Calculated properties

BaSr2FeO5 in Immm, (010) surface, 8.8 Å film by r2SCAN => work function φ 3.42 eV
Sc2MoSi2 in P4/mbm, (100) surface, 13.3 Å film by MS1 => work function φ 3.65 eV
PdNi4 in I4/mmm, (110) surface, 9.0 Å film by PBEsol => work function φ 5.06 eV
HgSn5Se6 in No. 12, (010) slab, 18.8 Å film by r2SCAN => work function φ 4.45 eV
Mo2NbTi in No. 225, (110) slab, 6.7 Å film by PBEsol => work function φ 4.71 eV
BiSrAs in No. 63, (001) slab, 4.3 Å film by HSE12 => work function φ 4.18 eV
Cu4Al, (110) film, about 12 Å thick ({210} on the underlying cubic axes), with Ir for the outermost Cu by r2SCAN => work function φ 4.69 eV
Al3Co2Ti in No. 123, (110) slab, 4.0 Å film by PBEsol (remark: doubtful) => work function φ 4.46 eV
Ni5Pd in No. 164, (10-10) slab, 8.8 Å film by MVS => work function φ 4.74 eV
Sc3Te4 in No. 12, (001) slab, 12.6 Å film by PBEsol => work function φ 4.67 eV
Ni2YGe in No. 194, (10-10) slab, 3.5 Å film by HSE06 => work function φ 3.33 eV
Zr4Mg5, (101) film, about 8 Å thick ({103} on the underlying tetragonal axes), with Zn for the outermost Mg by PBEsol => work function φ 3.80 eV
Rh3W in No. 59, (100) slab, 4.3 Å film by r2SCAN+SOC => work function φ 5.06 eV
AlZnAgSc in No. 216, (110) slab, 6.8 Å film by r2SCAN => work function φ 4.19 eV
V3S2 in I4/mmm, sheet, 3 layers by MS-B86bl => work function φ 4.13 eV
Al2RhTa in No. 123, (110) slab, 12.4 Å film by r2SCAN+SOC => work function φ 4.49 eV